crystal; symmetry; theory; remark; highest Γ-point phonon frequency [cm-1]
Ag2 Ge1 S4 Si1; Fmm2; PBEsol; without LO-TO splitting; 509
Au1 K3 O2; Ibam; r²SCAN; without LO-TO splitting; 496